Computed values

At the ωB97M-V//ωB97X-D3(BJ) level, the gas-phase ion-pair formation e⁻ + TiCl(NH2)2 → Ti(NH2)2⁺ + Cl⁻ + e⁻ (remark: not checked against measurements) shows a thermochemical threshold energy at 0 K of 7.77 eV.
According to optB88-vdW//rev-vdW-DF2, an adlayer of hfac on Cu(111) (1.41 nm² cell, hfac: hexafluoroacetylacetonate) (remark: not checked against measurements) has a mean formation energy per adsorbate (0.7 per nm², against H2O(g), CH4(g), HF(g) and H2(g)) of 8.95 eV, a mean formation energy per adsorbate (2.1 per nm², against H2O(g), CH4(g), HF(g) and H2(g)) of 8.66 eV, a mean formation energy per adsorbate (2.8 per nm², against H2O(g), CH4(g), HF(g) and H2(g)) of 8.70 eV and a mean formation energy per adsorbate (3.5 per nm², against H2O(g), CH4(g), HF(g) and H2(g)) of 9.07 eV.
According to rev-vdW-DF2, the net reaction MoCl₄(gas) + 4 BH₃(gas) → Mo(solid) + 4 BH₂Cl(gas) + 2 H₂(gas) (remark: this method missed its lab check, putting depositions too far uphill) has an electronic reaction energy of -3.35 eV, a reaction free energy with each gas at 1 bar (200 °C) of -3.90 eV, a reaction free energy with each gas at 1 bar (300 °C) of -4.00 eV and a reaction free energy with each gas at 1 bar (400 °C) of -4.10 eV.
At the DFT (PBEsol) level, Sr2Au6Zn3 in R-3c (r2SCAN structure) shows a product ρλ of resistivity and mean free path (constant mean free path, along a) of 17.9 ×10⁻¹⁶ Ω m², a product ρλ of resistivity and mean free path (constant mean free path, along c) of 16.6 ×10⁻¹⁶ Ω m² and a product ρλ of resistivity and mean free path (constant mean free path, from the conductivity's mean over directions) of 17.5 ×10⁻¹⁶ Ω m².
At the r²SCAN+rVV10 level, antipolar orthorhombic (Pbca) ZrO₂ doped with 6.25 cat.% Ce (clamped to the polar phase's (111) plane at -1% biaxial strain, in its own lowest orientation, one quasi-random Zr30Ce2O64 cell) shows a volume per cation site of 33.81 Å³ and a mean in-plane stress (positive if tensile) of -3.2 GPa.
At the B2GP-PLYP-D3(BJ)//ωB97X-D3(BJ) level, the gas-phase ion-pair formation e⁻ + Si(CH2tBu)F3 → SiF3⁻ + CH2tBu⁺ (rearranged) + e⁻ (remark: not checked against measurements) shows a thermochemical threshold energy at 0 K of 8.30 eV.
According to r²SCAN + harmonic transition-state theory, a Si dangling bond (backed by three Si, a model of the Pb1 centre) near the interface of Si₄O₅N₂/Si(001) interface (1.0 Å into the Si from interface 2, total charge +1, reaction: Si-H + H in a bond of the channel → bare Si + H2) (remark: one path at one site in one model; the H2 is bound to the site; the reactants have a lower arrangement; only H's modes are counted; no tunnelling; the same calculation in HSE06 missed its lab check) has a kinetic isotope effect on the forward rate, hydrogen over deuterium (at 125 °C) of 2.2 and a kinetic isotope effect on the forward rate, hydrogen over deuterium (at 400 °C) of 1.8.
At the optB88-vdW//r²SCAN+rVV10 level, the reaction MoOCl4 → MoOCl3* + Cl* at a full inhibitor layer of 3-hexyne (bound by hexyne → C6H9* + ½ H2; 3.4 per nm²), less one molecule per cell, on bare W(110) (1.48 nm² cell) (remark: not checked against measurements; from a constrained structure, not a true saddle) shows a transition-state energy (relative to the separated reactants) of -4.80 eV.
According to HSE06-D3(BJ)//r²SCAN+rVV10, the reaction O-SiMe3* + H2O2 → O-SiMe2(OMe)* + H2O (oxidant's insertion; following O-H* + SiMe3(NMe2) → O-SiMe3* + HNMe2; the grafted Si is bonded to one O of the surface) on α-cristobalite SiO2(101) with 4.9 single silanols per nm² (1.63 nm² cell) (remark: not checked against measurements) has an activation barrier (from the adsorbed state) of 1.85 eV, a transition-state energy (relative to the separated reactants) of 1.14 eV and a reverse barrier (from the adsorbed products) of 5.37 eV.
According to B2GP-PLYP-D3(BJ)//ωB97X-D3(BJ), the gas-phase DEA channel AlCl₂(OH) + e⁻ → AlCl₂⁻ + OH (remark: not checked against measurements) has a thermochemical threshold energy at 0 K of 3.14 eV.
According to CCSD(T)//ωB97X-D3(BJ), the gas-phase dissociation TaOF3 → TaF3 + O (remark: not checked against measurements) has a bond dissociation energy at 0 K of 7.94 eV.
At the r2SCAN meta-GGA level, interstitial Zn in diamond-cubic Ge in Fd-3m (in its lowest form at each charge) shows an isotropic principal value of the elastic dipole (positive if it expands the crystal) (charge +2, Fermi level at the valence band top) of 7.8 eV.
At the r²SCAN + a Boltzmann size-effect model level, Rh2Si in Pnma ((010) top surface, current in that plane and perpendicular to [100], single crystal with fully diffuse surfaces) (remark: not checked against measurements; its bulk resistivity comes from a calculation that missed its lab check) shows a square-wire resistivity at 295 K (5 nm wide) of 60.1 μΩ cm, a square-wire resistivity at 295 K (10 nm wide) of 50.7 μΩ cm and a square-wire resistivity at 295 K (20 nm wide) of 46.3 μΩ cm.
At the optB88-vdW//rev-vdW-DF2 level, an adlayer of CH₃C on the Al-terminated (110) surface of Al₃Ta (1.4 nm² cell) (remark: not checked against measurements; the surface itself rearranges; lies above a mixture of thinner and denser layers in rev-vdW-DF2) shows a mean formation energy per adsorbate (8.6 per nm², against CH4(g) and H2(g)) of 2.50 eV.
At the HSE06 hybrid DFT level, H interstitial in a stack of monoclinic HfO₂(010) between two Pt(111) electrodes (3.8 Å inside the electrode from interface 1, 9.4×10¹³ per cm²) (remark: one site in one model; only metastable here; run without spin) shows a Bader charge of the H atom of 0.00 e.
According to PBE0-D3(BJ)//ωB97X-D3(BJ), the gas-phase dissociative electron attachment e⁻ + GeH2(py) → GeH(py)⁻ + H (py: pyridine) (remark: not checked against measurements) has a thermochemical threshold energy at 0 K of 1.98 eV.
According to BEEF-vdW on rev-vdW-DF2 geometries, an ordered monolayer of the thiol C11H24S (R-SH → RS* + H*, R = undecyl, H* on a surface anion) on bare m-HfO₂(1̄11) surface (remark: not checked against measurements; a small difference, which magnifies errors; at one density or more, protons moved, so the layer isn't quite the equation's product) has a reaction energy per added molecule (on going from 2.29 to 4.58 per nm², negative if favourable) of -0.7 eV.
According to r2SCAN meta-GGA, an In atom (bonded to 5 O; to 4 O without the defect; 3.15 Å from the defect) at an O vacancy (charge +2; the missing O was bonded to 2 In and 2 Zn; nearest metals Zn at 2.3 Å, Zn at 3.1 Å, In at 3.1 Å and In at 3.2 Å) in a-InGaZnO₄ at a low density of 5.24 g/cm³ (remark: not checked against measurements; a learned potential made the glass; without the cell's charged background, about 0.2 eV higher per unit of positive charge; with the core hole its sign may differ) has an initial-state In 1s binding-energy shift (relative to its element's mean in the defect-free film) of 1.16 eV and an initial-state In 1s binding-energy shift (relative to the same atom without the defect) of 0.04 eV.
According to RPBE//r²SCAN+rVV10, the reaction H2O(g) → O(surface) + H2(g) on O-covered NiAl(110) at a coverage of 13.0 O atoms/nm², starting from the clean surface (0.92 nm² cell) (remark: r2SCAN+rVV10 missed its lab check; a rebuilt layer, which a real surface needn't reach; r2SCAN+rVV10's magnetism here may be an artefact) has a mean reaction energy (from zero up to this coverage) of -1.04 eV.
According to r²SCAN+rVV10, the reaction C6H6N* + H2O → aniline + OH* at a full inhibitor layer of aniline (bound by aniline → C6H6N* + ½ H2; 2.0 per nm²) on bare Co(0001) (1.47 nm² cell) (remark: this method missed its lab check on layers' densities and losses; the reference surface isn't in its lowest form) has a reaction energy (from the separated reactants to the adsorbed products) of -0.90 eV, a reaction energy (from the separated reactants to the separated products) of 0.38 eV and a desorption energy of the gaseous product of 1.27 eV.
According to r²SCAN-D4//ωB97X-D3(BJ), the gas-phase ion-pair formation e⁻ + TiCp2Me → TiCp2⁺ + CH3⁻ + e⁻ (remark: not checked against measurements) has a thermochemical threshold energy at 0 K of 7.92 eV.
At the r²SCAN-D4//PBE0-D3(BJ) level, the gas-phase reaction Ge(NHMe)4 → Ge(NHMe)3 + NHMe (remark: not checked against measurements) shows a bond dissociation enthalpy at 298 K of 295.0 kJ/mol.
At the r²SCAN+rVV10 level, a vacuum-separated Hf₀.₅Zr₀.₅O₂ (001) slab containing 4 cation planes and constructed from the non-centrosymmetric orthorhombic structure (space group Pca2_1) (polar axis c, Hf and Zr in alternate planes, with 2 H2O taken up on each face and 1 × (H⁺ taken off on the positive face and H⁺ added on the negative face) per 26 Å² cell) (remark: not checked against measurements; sensitive to the arrangement of H; the k-mesh can miss a band edge) shows an ionisation energy (polarization's positive face) of 6.02 eV, an ionisation energy (polarization's negative face) of 5.60 eV, an electron affinity (polarization's positive face) of 1.42 eV, an electron affinity (polarization's negative face) of 1.00 eV and a theoretical band gap (counting any surface states) of 4.6 eV.
According to RPBE//rev-vdW-DF2, Si₂H₆(ads) → 2 SiH₃(ads) on Rh(111) with 6.0 preadsorbed Cl atoms per nm² (1.01 nm² cell) (remark: it may split as it lands; the path may rise further; only an estimate, as no saddle converged; further bonds break past the saddle; the reactant is unbound in this method, so this means little; the top lies below the separated reactants or products) has an activation barrier from the adsorbed reactant of -0.01 eV.
According to HSE06 on r²SCAN geometries, an In atom (bonded to 6 O at 2.10 to 2.59 Å) in amorphous InGaZnO_x (In/Ga/Zn molar ratio 3/1/2) (defect-free, quenched sample 1) (remark: such values missed their lab check, which had only other elements; a learned potential made the glass) has a quadrupole coupling C_Q of ¹¹⁵In of -263 MHz.
At the transition-state theory on rev-vdW-DF2//r²SCAN+rVV10 level, the reaction O-H* + RuCpEt(CO)2 → O-RuEt(CO)2* + CpH (RuCpEt(CO)2 = dicarbonyl(cyclopentadienyl)(ethyl)ruthenium) on O-terminated TiN(111) with 1 ML O on the sites of the next N layer and H on 1/3 of the O atoms (0.93 nm² cell, gas at 10 Pa) (remark: this method missed its lab check on sticking probabilities; from a constrained structure, not a true saddle; with estimated vibrations) shows a log10 of the net rate per site in s⁻¹, ignoring competing reactions (150 °C) of -13.5, a log10 of the net rate per site in s⁻¹, ignoring competing reactions (250 °C) of -11.4, a log10 of the net rate per site in s⁻¹, ignoring competing reactions (350 °C) of -10.0 and a log10 of the net rate per site in s⁻¹, ignoring competing reactions (450 °C) of -8.9.
At the rev-vdW-DF2 level, the reaction CH2* → CH* + H* on Mo/Si-terminated tetragonal MoSi2(110) shows a C-H distance in the transition state (breaking bond) of 1.58 Å, a magnitude of the transition state's imaginary frequency (rigid slab) of 875 cm-1, a net Bader charge on the adsorbate in the transition state of -1.59 e and a zero-point correction to the forward barrier of -0.09 eV.
At the ωB97M-V//ωB97X-D3(BJ) level, the dissociation of SbHF into SbF and H in the gas phase (remark: not checked against measurements) shows a bond dissociation energy at 0 K of 2.56 eV.
According to r²SCAN+rVV10, the short-circuited VN(111)/wz-Al₀.₆₇Sc₀.₃₃N(0001)/VN(111) heterostructure with each electrode terminated by its N plane (8 cation planes thick, ordered alloy with zigzag chains of the rarer cation, rock-salt VN strained to fit the film, abrupt single-domain model, at the interface that the polarization points toward) (remark: not checked against measurements; an electrode reconstructed) has a distance from the film's outermost cations to the electrode's first plane of 2.01 Å, a buckling of the electrode's first plane of 0.09 Å, a Bader charge of the nearer half of the electrode of -5.54 e/nm², a mean Bader charge of the film's outermost N of -2.20 e and a greatest height of the film's N beyond its outermost cations of -0.53 Å.
According to HSE06 hybrid DFT, an O vacancy binding two H atoms in amorphous In-Ga-Zn-O (In:Ga:Zn = 10:1:1) (Fermi level at the conduction band minimum, against ½O2 and ½H2) (remark: a learned potential made the glass; not checked against measurements) has a standard deviation over sites of the formation energy (charge +2) of 0.46 eV and a standard deviation over sites of the formation energy (charge 0) of 0.39 eV.
According to r2SCAN meta-GGA, a Zn atom (bonded to 6 O; to 4 O without the defect; 2.65 Å from the defect) at interstitial H (charge -1; as a hydroxyl; nearest metals Ga at 2.3 Å, Zn at 2.3 Å, Zn at 2.4 Å, Zn at 2.6 Å and Zn at 2.7 Å) in amorphous Ga-Zn mixed oxide with a molar Ga-to-Zn ratio of 1:2 (remark: not checked against measurements; a learned potential made the glass; metals trap two of the electrons, and in HSE06 such forms are almost never as stable as charge +1; includes a lasting rearrangement of the glass; without the cell's charged background, about 0.2 eV higher per unit of positive charge; with the core hole its sign may differ) has an initial-state Zn 1s binding-energy shift (relative to its element's mean in the defect-free film) of -0.34 eV and an initial-state Zn 1s binding-energy shift (relative to the same atom without the defect) of -0.29 eV.
According to CCSD(T)//ωB97X-D3(BJ), gaseous BBr3(SMe2) (name: tribromo(dimethyl sulfide)boron) (remark: not checked against measurements) has a vertical ionization energy of 9.56 eV, an adiabatic electron affinity (the anion is in loosely held pieces) of 1.03 eV and an anion vertical detachment energy (the anion is in loosely held pieces) of 4.56 eV.